Computed values

a-Si3N4 slab terminated by NH2 (4.3 nm⁻²) and NH (4.3 nm⁻²), reaction [C2H2N3]* + MoO2Cl2 → Cl* + [C2H2N3]MoO2Cl at a full inhibitor layer of 1,2,4-triazole (bound by triazole + NH2* → C2H2N3* + NH3; 3.4 per nm²), less one molecule per cell,, in-plane cell area 1.16 nm² by r2SCAN+rVV10 (remark: one patch of a glass that a learned potential made; the slab has a lower form) -> d_TS(Mo–N), reacting atoms 2.38 Å, d_TS(Cl–Si), reacting atoms 2.33 Å, d_TS(Mo–Cl), reacting atoms 2.63 Å, d_TS(N–Si), reacting atoms 2.36 Å